* hafnium iridium silicide HfIr2Si2 (P4/nmm): DFT-r2SCAN 5d-projected local density of states at the Fermi level per eV per hafnium atom 1.06, 5d-projected local density of states at the Fermi level per eV per iridium atom 0.30, 3p-projected local density of states at the Fermi level per eV per silicon atom 0.19
* intermetallic Ca2NiRh2 (Immm): DFT-r2SCAN 3d-projected local density of states at the Fermi level per eV per calcium atom 0.11, 3d-projected local density of states at the Fermi level per eV per nickel atom 0.76, 4d-projected local density of states at the Fermi level per eV per rhodium atom 0.63